amorphous SiO2 with 4.1 OH per 100 Å² of surface, tricarbonyl(2,3-dimethylbutadiene)ruthenium adsorbed on a full inhibitor layer of butylphosphonic acid (bound by BuPO3H2 + OH* → PC4H10O3* + H2O; 3.4 per nm²), less one molecule per cell,, 1.45 nm² cell | ωB97M-V//r2SCAN+rVV10 (remark: not checked against measurements; one patch of a glass that a learned potential made; the slab has a lower form) | molecular adsorption energy (negative if bound) -0.93 eV
fcc copper, diffusion of the Nb_Cu-V_Cu complex, path: the lowest for long-range travel | RPBE (remark: a rival form or path lies close; the same calculation in PBEsol missed its lab check) | volume of migration, defined as +∂E_m/∂p 2.4 Å³ | lowest slope of migration energy vs. tensile biaxial strain in the (111) plane among hop orientations -35 meV/% | dE_m/dε for in-plane biaxial strain, (111) plane (ε > 0 in tension, max. over orientations) -14 meV/% | lower limit over orientations of the slope of hopping barrier versus tensile strain, uniaxial loading along [100] -59 meV/% | largest (most positive) strain coefficient of the migration energy among orientations, under uniaxial tension along [100] 35 meV/%